DFT results

Zn5Se2Te3 (R3m) by MACE-MPA-0+D3(BJ) (machine-learned potential) → softest optical mode frequency at q = 0 (negative if unstable) 26.95 cm^-1